Calculated properties

[hybrid DFT (HSE06)] C1 Ge4 Si4 Sn1 (#119), V_Si× (next to 4 Ge), 50-atom cell, from the pure elements (remark: doubtful: it includes the strain energy of another functional's geometry): formation energy = -0.11 eV
[r2SCAN+rVV10] HgCrF6 (R-3), neutral Ar interstitial, 32-atom cell, from the pure elements: formation energy = 1.37 eV
[rev-vdW-DF2] Ag1 Mg1 Pd2 (#123), V_Mg×, 32-atom cell, from the pure elements (remark: doubtful: it includes the strain energy of another functional's geometry): formation energy = 3.23 eV
[GAM] Rb3BiF6 (R3), neutral Rb vacancy (site 1 of 3), 30-atom cell, from the pure elements (remark: doubtful: it includes the strain energy of another functional's geometry): formation energy = 4.55 eV
[MACE-MPA-0+D3(BJ) (machine-learned potential)] Ga3 In1 S1 Te3 (#156), In_i×, 32-atom cell, from the pure elements: formation energy = 0.73 eV
[DFT (r2SCAN)] BaYPt2P2 (P-3m1), neutral Y vacancy, 24-atom cell, from the pure elements: formation energy = 5.43 eV
[r2SCAN+rVV10] Br6 Mn1 V2 (#12), Vac_Br× (next to 3 V), 27-atom cell, from the pure elements (remark: not the ground state): formation energy = 4.18 eV
[optB88-vdW] N1 Zr1 (#139), V_Zr×, under +1.6% of biaxial strain in the (001) plane, 32-atom cell, Zr-rich (remark: doubtful: it includes the strain energy of another functional's geometry): formation energy = 3.31 eV
[hybrid DFT (HSE06)] MgPtPdAg (Pmmm), neutral Pd-on-Mg antisite, 32-atom cell, from the pure elements (remark: doubtful: it includes the strain energy of another functional's geometry): formation energy = 2.06 eV
[BLYP] Mg1 O7 Zn6 (#160), Mg_Zn× (site 5 of 6), 42-atom cell, from the pure elements (remark: doubtful: it includes the strain energy of another functional's geometry): formation energy = -2.81 eV
[PET-OMAD-S (machine-learned potential)] Ga3 Rh4 Sc1 (#47), V_Ga× (next to 6 Ga and 8 Rh), 32-atom cell, from the pure elements: formation energy = 1.78 eV
[SevenNet-l3i5 (machine-learned potential)] Ba2GaSnAs (P-1), neutral Sn vacancy, 30-atom cell, from the pure elements: formation energy = 0.95 eV
[MS1] Nb2 Sn1 Ti1 (#131), V_Sn×, 32-atom cell, from the pure elements (remark: doubtful: it includes the strain energy of another functional's geometry): formation energy = 4.60 eV
[r2SCAN+D3(BJ)-ATM+SOC] Sb2 Se1 (#164), Se_i×, 36-atom cell, Se-rich (remark: doubtful: it includes the strain energy of another functional's geometry): formation energy = 1.52 eV
[PET-MAD-S 1.6 (machine-learned potential)] Cd5 Mg1 S2 Te4 (#1), H_i×, 24-atom cell, from the pure elements: formation energy = 1.38 eV
[DFT (PBEsol)] Mo1 W8 (#139), N_i×, 27-atom cell, W-rich (remark: doubtful): formation energy = 1.06 eV